(0001) face of wurtzite-structure ZnO after hydroxylation, carrying 5.6 OH bridges per nm², surface Zn atom (bonded to 4 O; 1.3 Å below the adsorbate-free surface's top heavy atom) beside intact adsorbed trisilylamine, coverage 0.92 per nm²; HSE06 ΔSCF on r²SCAN+rVV10 geometries (remark: its lab check passed, but had no case like this; the slab has an unscreened polarization field; the slab's own field lowers the top's lines by roughly 0.2 eV against the substrate's; at best metastable, as a reacted form is lower; a bond of the surface opens); core-level Zn 2p3/2 binding-energy shift (relative to the substrate's own line): 0.29 eV